P_Al substitutional defect at the coincidence interface between Al₃Sc(111) and O-terminated SiO₂(0001) (α-quartz), one solute atom per 0.87 nm², matched at 3:4 surface cells, rotated by 30°, SiO2 strained by 1.7% and 1.7% / RPBE (remark: the same calculation in r2SCAN missed its lab check; an idealized interface, with no sites tried inside the SiO2; the partner has distorted; a lower structure may exist; the conductor would break within itself first; the fracture surfaces are metastable; the bare oxygen-rich face may have a lower form) / effect of solute on work of separation, per solute atom, Rice-Wang (positive = cohesion-enhancing, negative = embrittling), Al₃Sc-side fracture surface carrying the solute: 0.33 eV
one Ir atom on free-standing monolayer 1H-MoSe2 with one Se vacancy in the upper face, where it lands from above / r²SCAN+rVV10 (remark: this method missed its lab check) / out-of-plane position relative to the sheet centre plane: 1.60 Å
a-Si₃N₄ with an areal density of 4.3 per nm² for NH₂ and 4.3 per nm² for NH, reaction N-H* + Ru(tmm)(CO)3 → N-Ru(CO)3(tmm·H)* (Ru(tmm)(CO)3 = tricarbonyl(trimethylenemethane)ruthenium) at a full inhibitor layer of CF3COOH (bound by CF3COOH + NH2* → C2O2F3* + NH3; 3.4 per nm²), 1.16 nm² cell, gas at 10 Pa / transition-state theory on optB88-vdW//r²SCAN+rVV10 (remark: not checked against measurements; from a constrained structure, not a true saddle; its edge-sharing tetrahedra may be unusually reactive; one patch of a glass that a learned potential made; the slab has a lower form; the true top may be higher; with estimated vibrations) / base-10 logarithm of the unimolecular rate constant from the adsorbed state in s⁻¹ at 250 °C: -6.9
(110) surface of germanium with every outermost atom terminated by a single hydrogen atom, etch step (*Ge)(*GeH)2GeH + HCl(g) → (*Ge)(*GeH)2GeCl + H2(g) (HCl replacing H), 1.36 nm² cell / transition-state theory on HSE06-D3(BJ)//r²SCAN+rVV10 (remark: r2SCAN+rVV10 missed its lab check on barriers) / log base 10 of the number of barrier crossings per second per open site from the gas at 25 °C and 1 Torr: -17.1 / log base 10 of the number of barrier crossings per second per open site from the gas at 250 °C and 1 Torr: -8.3 / log base 10 of the number of barrier crossings per second per open site from the gas at 600 °C and 1 Torr: -3.5 / log10 of the rate constant in s⁻¹ for reaction from the adsorbed state at 25 °C: -10.9 / log10 of the rate constant in s⁻¹ for reaction from the adsorbed state at 250 °C: -1.1
the gas-phase dissociative electron attachment e⁻ + SiMe2(NC4H8) → SiMe2 + NC4H8⁻, ligand: pyrrolidino / ωB97M-V//ωB97X-D3(BJ) (remark: not checked against measurements) / reaction threshold energy from thermochemistry at 0 K: 2.25 eV
an antiparallel bilayer of HfS2 sliding from AbC AcB to AbC BaC stacking, sites lettered from the bottom, anions in capitals / LDA (remark: not checked against measurements) / shear domain wall energy (Frenkel-Kontorova model): 0.638 eV/nm / FK-model line energy of a tensile stacking boundary: 0.993 eV/nm / tensile DW width (FK model): 7.73 nm
monoclinic ZrO2 [P21/c], vacancy of Zr, net spin 1 μB at charge -1 and 0 μB at charge -2, in a metastable form at charge -1 / r2SCAN (remark: one charge is never the lowest (negative U)) / configuration-coordinate difference ΔQ between the q = -1 and q = -2 equilibrium geometries: 3.57 amu^½ Å / maximum atomic displacement between charge states -1 and -2: 0.41 Å
monoclinic HfO2 [P21/c], C on Hf's site, charge -4, C relaxed off the site, like an interstitial beside a vacancy, no free-carrier scattering, 1e20 defects/cm³, averaged over directions / r²SCAN + T-matrix and Boltzmann transport (remark: this method missed its lab check on dopants that give free carriers; the defect's scattering is probably a little low; the host's anharmonic force constants fit less well than usual) / κ_lat at 300 K with the defect modeled as a pure force-constant perturbation: 7.92 W/(m·K)
wurtzite GaN doped with 8.33% La on the cation sites, (0001) film at -1% biaxial strain, one quasi-random Ga44La4N48 cell / r²SCAN+rVV10 (remark: not checked against measurements) / squared thickness-mode coupling factor k_t²: 1.6 %
the aqueous cleavage of the Y-O bond of Y(OH)F(H2O)-OY(OH)2(H2O) (a cluster model of Y2O3) by HF, 3 further explicit waters, etchant at 1 mol/L, an alternative to the lowest path found, a path on which the metal first binds the new group / LC-ωPBE-D3(BJ)/SMD//B3LYP-D4 (remark: this method missed its lab check; the metal has fewer neighbors than in many solids, so may react far more easily than its film; the metal may hold too few waters; ωB97M-V's barriers on metals are below measured ones; forms with a further bridge, which can be much lower, were left out) / activation free energy at 25 °C (largest rise from the reactants or any earlier minimum): 51.5 kJ mol⁻¹
gaseous CHBrI, name: bromoiodomethyl radical / ωB97X-D3(BJ) / harmonic frequency ω_1 (of 6 modes, lowest first): 157 cm^-1 / harmonic frequency ω_2 (of 6 modes, lowest first): 250 cm^-1 / harmonic frequency ω_3 (of 6 modes, lowest first): 583 cm^-1 / harmonic frequency ω_4 (of 6 modes, lowest first): 804 cm^-1 / harmonic frequency ω_5 (of 6 modes, lowest first): 1178 cm^-1 / harmonic frequency ω_6 (of 6 modes, lowest first): 3259 cm^-1
(0001) surface of titanium carrying 3.4 F per nm² on the terrace, etch step *TiF2 + *F → TiF3(g) (the Ti is an adatom, and takes F from the terrace), 1.19 nm² cell / RPBE//r²SCAN+rVV10 (remark: not checked against measurements; a higher saddle may lie on the way; its electronic state is in doubt; r2SCAN+rVV10's magnetism here may be an artefact; the saddle may be that of another motion) / activation barrier: 0.43 eV / reverse barrier from an intermediate: 0.38 eV